DFT results

ErAgSi in No. 189
functional: r2SCAN
plasma frequency: 1.45 eV
rms Fermi velocity: 3.53 ×10⁵ m/s
resistivity times mean free path: 89.0 ×10⁻¹⁶ Ω m²
lowest plasma frequency: 1.15 eV
highest plasma frequency: 1.92 eV
resistivity times mean free path along best axis: 59.3 ×10⁻¹⁶ Ω m²